Computed values

* gaseous WF4(NHtBu), name: (tert-butylamido)tetrafluorotungsten: ωB97M-V//ωB97X-D3(BJ) (remark: not checked against measurements) adiabatic electron affinity 1.57 eV
* rutile GeO2 (P42/mnm), N on O's site next to a vacancy of O, charge +2, spin 1/2, about C2v symmetry, nucleus: O with 3 Ge at 1.76 to 1.90 Å, 2.99 Å from the atom with the most spin, mean of 2 alike: DD-PBE0 on HSE06 geometries isotropic ¹⁷O hyperfine coupling a 0.96 MHz, axial ¹⁷O hyperfine coupling b (A∥ = a + 2b) -0.14 MHz, quadrupole coupling eQVzz/h of ¹⁷O 7.76 MHz, net spin on the atom (in its Voronoi cell) -0.002 electrons
* hydroxylated m-ZrO2(-111) with 4.5 bridging OH/nm², tetrakis(dimethylamido)hafnium adsorbed on a full inhibitor layer of butanethiol (bound by BuSH + OH* → C4H9S* + H2O; 3.0 per nm²), 1.33 nm² cell, gas at 10 Pa: transition-state theory on HSE06-D3(BJ)//r2SCAN+rVV10 (remark: not checked against measurements; with estimated vibrations) log10 of the equilibrium fractional coverage by the intact molecule, ignoring reactions (250 °C) -5.4
* V2C (Pbcn): optB88-vdW//rev-vdW-DF2 (remark: not checked against measurements) harmonic enthalpy of formation at 298 K -0.523 eV/atom
* gaseous bis(acetylacetonato)platinum (Pt(acac)2), Pt atom (bonded to 4 O), isolated molecule: r2SCAN+rVV10 bond length Pt-O 1.98 Å
* a-InGaZnO (In:Ga:Zn = 5:1:3), O atom (bonded to 2 In and 1 Ga; 2.54 Å from the defect) at interstitial H (charge -1; as H on metal; nearest metals Zn at 1.7 Å, Zn at 1.8 Å, Zn at 1.9 Å, In at 3.3 Å and In at 3.3 Å): r2SCAN meta-GGA (remark: not checked against measurements; a learned potential made the glass; usually not the lowest form at this charge; without the cell's charged background, about 0.2 eV higher per unit of positive charge; with the core hole its sign may differ) initial-state O 1s binding-energy shift (relative to its element's mean in the defect-free film) -0.48 eV, initial-state O 1s binding-energy shift (relative to the same atom without the defect) -0.24 eV
* [Fe(C3H4N2)2(H2O)4]³⁺(aq), octahedral, sextet, ligand bound by 2 ring N, protonated at ring N ×2; ligand, in any protonation state: imidazole: B3LYP-D4/C-PCM with no outer waters highest harmonic wavenumber 3807 cm-1
* α-Al2O3 (R-3c), C on Al's site next to C on Al's site, charge -2, atom: O with 3 Al at 1.74 to 1.82 Å, 2.0 Å from the defect: PBEsol ΔSCF on r2SCAN geometries (remark: such values missed their lab check) core-level O 1s binding-energy shift (relative to the perfect crystal) -1.99 eV
* rhodium aluminide (Pm-3m, No. 221), isolated 0.77 nm thick (111) slab, 9 atomic layers, both faces Al-terminated: r2SCAN meta-GGA (remark: this method missed its lab check on elements' work functions) work function 4.63 eV
* a-SiO2 with free OH groups (restructured, HCl uptake of 2.8 molecules nm⁻²), removal of one surface atom as H2O(g), 1.45 nm² cell: HSE06//r2SCAN+rVV10 (remark: not checked against measurements; a rebuilt layer, which a real surface needn't reach; an upper bound; one patch of a glass that a learned potential made) removal energy (at the easiest site found, with any ligands taken from the surface) 0.52 eV
* NbBe3 (R-3m), r2SCAN structure: HSE06 hybrid DFT ballistic conductance per area (across the (0001) plane) 0.326 ×10¹⁵ S/m², ballistic conductance per area (across the (10-10) plane) 0.402 ×10¹⁵ S/m², ballistic conductance per area (across the (11-20) plane) 0.397 ×10¹⁵ S/m², ballistic conductance per area (across the (10-11) plane) 0.399 ×10¹⁵ S/m²
* nickel monoaluminide (Pm-3m, No. 221), sulfur interstitial defect (S_i), another low site, S next to 4 Ni and 2 Al, 1.51 Å from the nearest ideal Al site: PBEsol on rescaled r2SCAN geometries (remark: not checked against measurements) relative energy (above r2SCAN's most stable site, which has S next to 4 Ni and 2 Al; without zero-point energy) 0.02 eV
* N on O's site in amorphous InGaZnO4 of low density (5.24 g/cm³), at an O site originally bonded to Ga at 1.81 Å, Ga at 1.86 Å, Zn at 2.00 Å, Fermi level at the conduction band minimum, against ½N2 and ½O2: HSE06 hybrid DFT (remark: a learned potential made the glass; not checked against measurements, and a related check on crystals missed; a single hole may be bound too weakly; one site in one model) formation energy (charge 0) 4.57 eV
* Ru(0001) with 1.0 Br per nm² on its terrace, etch step *Ru + *Br → RuBr(g) (the Ru is an adatom, and takes Br from the terrace), 1.01 nm² cell: transition-state theory on r2SCAN+rVV10 (remark: not checked against measurements; a structure isn't fully relaxed; the products lie above the transition state) log10 of the rate constant of crossing the barrier in s⁻¹ (25 °C) 5.7, log10 of the rate constant of crossing the barrier in s⁻¹ (250 °C) 8.8, log10 of the rate constant of crossing the barrier in s⁻¹ (600 °C) 10.4
* amorphous In-Ga-Zn oxide (In:Ga:Zn = 1:3:6), O atom (bonded to 1 Ga and 2 Zn; 2.80 Å from the defect) at an O vacancy (charge +2; the missing O was bonded to 1 Ga and 3 Zn; nearest metals Zn at 1.9 Å, Zn at 2.4 Å, Ga at 2.8 Å, Zn at 3.0 Å and Zn at 3.1 Å): r2SCAN meta-GGA (remark: not checked against measurements; a learned potential made the glass; without the cell's charged background, about 0.2 eV higher per unit of positive charge; with the core hole its sign may differ) initial-state O 1s binding-energy shift (relative to its element's mean in the defect-free film) -0.13 eV, initial-state O 1s binding-energy shift (relative to the same atom without the defect) 0.06 eV
* 2×1-reconstructed Si0.5Ge0.5(100) surface, one H per dimer atom, etch step (*Ge)2SiF2 + HF(g) + H2O(g) → (*Ge)SiF3 + *GeH + H2O(g) (HF breaking the Si-Ge back bond, with H2O as the proton's relay; once the site has reacted with 1 HF), at a site where one Si atom starts bonded to F at 1.60, F at 1.60, Ge at 2.37, Ge at 2.37 Å, 1.22 nm² cell: r2SCAN+rVV10 (remark: one random arrangement of the alloy; the saddle covers only a later part of the step) zero-point correction to the activation barrier (from the adsorbed state) -0.04 eV, zero-point correction to the transition-state energy (relative to the separated reactants) 0.12 eV
* β-Si3N4(0001) with 6.0 NH2 and 6.0 NH per nm², etch step (*N)2SiF2 + H2O(g) → (*N)SiF2(OH) + *NH (H2O breaking the Si-N back bond; once the site has reacted with 1 HF; the site also has a dative bond to *NH2), 1.50 nm² cell: ωB97M-V//r2SCAN+rVV10 (remark: r2SCAN+rVV10 missed its lab check on barriers; a higher saddle may lie on the way) activation barrier (from the adsorbed state) 1.14 eV, transition-state energy (relative to the separated reactants) 0.58 eV, reverse barrier 1.18 eV
* Hf0.5Zr0.5O2 (polar orthorhombic, No. 29) doped with Ga and Ta on 3.12% and 3.12% of the cation sites respectively, stress-free, one quasi-random Hf15Zr15GaTaO64 cell, single domain, axis 1 the long one and 3 along the polarization as counted from fluorite: r2SCAN+rVV10 (remark: not checked against measurements) elastic constant C44 88 GPa, elastic constant C55 89 GPa, elastic constant C66 127 GPa
* ZrO2 + 12.5 at.% Cr (cation basis), orthorhombic Pbca, antipolar, with 3.12% of O sites empty to balance the dopant charge, stress-free, one quasi-random Zr28Cr4O62 cell: r2SCAN+rVV10 (remark: not checked against measurements) shortest edge of the pseudocubic cell 5.026 Å, middle edge of the pseudocubic cell 5.047 Å, longest edge of the pseudocubic cell 5.208 Å
* Si(100)-(2×1) passivated with one Cl per dimer atom (two per dimer), etch step (*Si)2(*SiCl)Si• + Br2(g) → (*Si)2(*SiCl)SiBr + Br(g) (the dangling bond taking Br from Br2), 1.18 nm² cell: HSE06-D3(BJ)//r2SCAN+rVV10 with a ωB97M-V cluster correction (remark: r2SCAN+rVV10 missed its lab check on barriers; no saddle was found; semilocal DFT tends to lower or remove radicals' barriers) overall barrier (largest rise from any state to a later one, desorption included) 0.17 eV
* zinc blende gallium arsenide, substitutional hafnium impurity at the gallium site (Hf_Ga), with the pure elements as reservoirs: HSE06 hybrid DFT (remark: a hybrid suits this metal reservoir poorly; not checked against measurements) formation energy with Fermi level in mid gap 0.74 eV, most stable charge with Fermi level in mid gap 1 e, formation energy with Fermi level at valence band top (charge +1) 0.06 eV, formation energy with Fermi level at valence band top (charge 0) 1.36 eV
* a-InGaZnO (In:Ga:Zn = 1:1:4), In atom (with a share of the trapped electrons; neighbours O at 2.10, 2.12, 2.13, 2.28 and 2.44 Å; nearest metal In at 3.20 Å; 2.17 Å from the defect) at an O vacancy (charge 0; the missing O was bonded to 2 In and 2 Zn; nearest metals In at 1.8 Å, In at 2.2 Å, Zn at 2.4 Å, Zn at 3.0 Å and Zn at 3.4 Å): r2SCAN meta-GGA (remark: not checked against measurements; a learned potential made the glass; it may ionize in a larger cell; with the core hole its sign may differ) initial-state In 1s binding-energy shift (relative to its element's mean in the defect-free film) 0.21 eV, initial-state In 1s binding-energy shift (relative to the same atom without the defect) 0.59 eV
* gas-phase dissociation GaHMeCl⁻ → GaMeCl⁻ + H: ωB97M-V//ωB97X-D3(BJ) (remark: not checked against measurements) dissociation energy at 0 K 1.93 eV
* the gas-phase ligand exchange Si(CH3)3(N(CH3)2) + AlH3 → SiH(CH3)2(N(CH3)2) + AlH2(CH3): transition-state theory with Eckart tunneling on CCSD(T)//ωB97X-D3(BJ) (remark: not checked against measurements) log10 of the rate constant in cm³ molecule⁻¹ s⁻¹ (100 °C, high-pressure limit) -26.1, log10 of the rate constant in cm³ molecule⁻¹ s⁻¹ (200 °C, high-pressure limit) -23.8, log10 of the rate constant in cm³ molecule⁻¹ s⁻¹ (300 °C, high-pressure limit) -22.3, log10 of the rate constant in cm³ molecule⁻¹ s⁻¹ (400 °C, high-pressure limit) -21.2